Calculated properties

CdZn5S3Se3 (P3m1) / PBE / lattice parameter along the a axis: 4.002 Å / c-axis lattice parameter: 19.68 Å / density: 4.698 g/cm³ / ⟨dNN⟩: 2.419 Å / shortest Zn nearest-neighbour distance: 2.346 Å / longest Zn–neighbour distance in the first coordination sphere: 2.480 Å
intermetallic CoPtNiAl (Pmmm) / EAM (force field) (remark: without LO-TO splitting) / highest phonon wavenumber at q = 0 (without LO–TO splitting): 316 cm⁻¹
Bi4SbO4Br (C2/m) / MACE-MPA-0 (machine-learned potential) / lowest zone-center optical phonon frequency (negative if imaginary): 30.97 cm⁻¹
gallium arsenide GaAs (I4mm), external pressure of 1.5 GPa / GFN1-xTB (tight binding) / lowest zone-center optical phonon frequency (negative if imaginary): 136.2 cm⁻¹
Cd5SeTe4 (R3m) / PBEsol (remark: without LO-TO splitting) / highest phonon wavenumber at q = 0 (without LO–TO splitting): 183 cm⁻¹
Nb2Mo (P-3m1) / PBEsol / average volume per atom: 16.6 Å³ per atom
Sr3CoGe5O14 (P321) / PBE+U / average volume per atom: 13.8 Å³ per atom
SrCo2As2 (I4/mmm) / MS2 / theoretical E_gap: 0.00 eV
gallium aluminum antimonide Ga3AlSb4 (Pc) / SevenNet-l3i5 (machine-learned potential) / average volume per atom: 29.7 Å³ per atom
Pt4S3Se5 (P3m1) / optB88-vdW (remark: without LO-TO splitting) / highest phonon wavenumber at q = 0 (without LO–TO splitting): 319 cm⁻¹
barium lead ruthenium oxide BaPbRu2O6 (P4_2/mcm) / LAK (remark: doubtful: it includes the strain energy of another functional's geometry) / E_form: -1.69 eV atom⁻¹
GaAl5N6 (Cm) / PBE / average volume per atom: 10.8 Å³ per atom